{"compound": "bare Cu2O(111)", "system": "Si atom (in C6H16NSi; bonded to 2 H and N, and to O and Cu of the surface) of reacted SiH3(NiPr2) (split into C6H16NSi (on Cu and O) and H (on Cu)), coverage 0.81 per nm²", "method": "r²SCAN ΔSCF on r²SCAN+rVV10 geometries", "remark": "its lab check passed, but had no case like this; another termination may be more stable; the surface is metastable, as it has a lower form; includes a rearrangement of the slab; other products may be lower", "core-level Si 2p3/2 binding energy (from the vacuum level of the adsorbate-free surface, calibrated to one measured line) [eV]": 106.76}
{"compound": "reaction Co(acac)3* → Co(acac)2* + acac* on Co/Si-terminated CoSi(100) precovered with 14.1 Si per nm²", "system": "1.56 nm² cell, acac: acetylacetonate", "method": "RPBE//rev-vdW-DF2", "remark": "the top lies below the separated reactants or products", "energy of the transition state relative to the gas-phase reactant [eV]": 1.40}